At the DFT-LDA level, the (0001) surface of Fe3Ni (R-3m) (4.0 Å film) shows an electron work function of 3.89 eV.